Calculated properties

C-doped Cu Σ19(116) grain boundary (interstitial site 1 + large-volume substitutional site) by r2SCAN => segregation energy per defect -1.45 eV, boundary energy -0.38 J/m², excess volume 0.603 Å, specific resistance 0.386 fΩ m²
S-doped Cu Σ13(320) GB (interstitial site 1) by r2SCAN => segregation energy per defect -1.12 eV, excess volume 0.862 Å
a Σ3(112) grain boundary in Cu with S in hole 1 and O in hole 2 and O for its tight atom by r2SCAN (VASP, on a learned potential's structure, cutoff ev: 450, mesh ang: 32) => segregation energy per defect -0.72 eV
a (10-11) grain boundary in Ru with O in hole 3 by r2SCAN (our DFT code, on a learned potential's structure, cutoff ev: 650, mesh ang: 32) => segregation energy per defect -0.49 eV
Σ5(310) CSL boundary in Rh decorated with B at interstice no. 1 by LDA (VASP, on a learned potential's structure, mesh ang: 32) => segregation energy per defect -1.41 eV, boundary energy 0.73 J/m²
a Σ13(320) grain boundary in Ir with Cl for its roomy atom by r2SCAN (our DFT code, on a learned potential's structure, mesh ang: 32) => segregation energy per defect -3.33 eV
Rh Σ11(113) GB + N_i (site 1, 2× supercell) by r2SCAN (our DFT code, on a learned potential's structure, mesh ang: 48) => segregation energy per defect -0.35 eV
O-doped Mo Σ5(310) GB (tight-site substitution) by r2SCAN (our DFT code, on a learned potential's structure, mesh ang: 32) => segregation energy per defect -2.32 eV
Ru (10-11) GB whose interstitial sites 2 and 3 are occupied by N and C solutes respectively by r2SCAN => segregation energy per defect -0.68 eV, boundary energy -1.09 J/m², excess volume 0.969 Å
Σ5(210) CSL boundary in Ir decorated with P at interstice no. 1 by r2SCAN (VASP, on a learned potential's structure, coarse mesh) => segregation energy per defect -2.49 eV
a Σ11(113) grain boundary in Ir with N in hole 3 by r2SCAN => segregation energy per defect -1.25 eV, excess volume 0.742 Å
Σ11(113) Rh GB with H inserted interstitially at position 1 by r2SCAN (VASP, on a learned potential's structure, grain ang: 15, mesh ang: 45, relaxed ang: 9) => segregation energy per defect -0.17 eV, boundary energy 0.29 J/m²
Σ3(111) grain boundary of molybdenum with solute C in interstice 1 by r2SCAN => segregation energy per defect -2.16 eV, excess volume 0.450 Å
Ru (10-15) grain boundary with interstitial C at sites 1 and 3 and substitutional O at the tight site by r2SCAN (our DFT code, on a learned potential's structure, mesh ang: 32) => segregation energy per defect -1.42 eV, boundary energy -0.1 J/m²
W Σ27(552) GB (form 2) + F_W (loose site) + H_W (tight site) by r2SCAN (our DFT code, on a learned potential's structure, mesh ang: 32) => segregation energy per defect -0.71 eV
Σ = 11 (332) boundary in tungsten containing one P interstitial at position 2 and one O interstitial at position 3 by r2SCAN => segregation energy per defect -2.53 eV, boundary energy -0.89 J/m², excess volume 0.928 Å, specific resistance 1.841 fΩ m²
a Σ5(210) grain boundary in Rh with S in hole 1 by r2SCAN (VASP, on a learned potential's structure, cutoff ev: 450, mesh ang: 32, semicore: True) => segregation energy per defect -1.96 eV
Ir Σ11(113) GB + S_Ir at the loose site by r2SCAN (VASP, on a learned potential's structure, mesh ang: 32) => segregation energy per defect -1.30 eV, boundary energy -1.11 J/m²
a Σ11(113) grain boundary in Rh with P in hole 1 by HSE06 (our DFT code, on a learned potential's structure, coarse mesh) => segregation energy per defect -0.8 eV, boundary energy -0.49 J/m²
O-doped Cu Σ3(111) grain boundary (interstitial site 3, 3-fold supercell) by r2SCAN => segregation energy per defect -0.23 eV, boundary energy -0.19 J/m², excess volume 0.589 Å, specific resistance 1.906 fΩ m²
F-doped Rh Σ13(134) GB (interstitial site 2) by r2SCAN+rVV10 (VASP, on a learned potential's structure, coarse mesh) => segregation energy per defect -2.47 eV
Σ5(310) CSL boundary in W decorated with Cl at interstice no. 1 by r2SCAN => segregation energy per defect -3.73 eV, boundary energy -1.37 J/m², excess volume 1.17 Å, specific resistance 2.087 fΩ m²
Cu Σ7(123) GB with interstitial S at site 3 and substitutional C at the compressed site (2× supercell) by PET-MAD (a learned potential) => segregation energy per defect -0.4 eV, boundary energy 0.66 J/m², excess volume 0.635 Å
Σ5(310) CSL boundary in Mo decorated with S at interstice no. 1 by r2SCAN => segregation energy per defect -2.78 eV, boundary energy -1.00 J/m², excess volume 0.795 Å, specific resistance 1.407 fΩ m²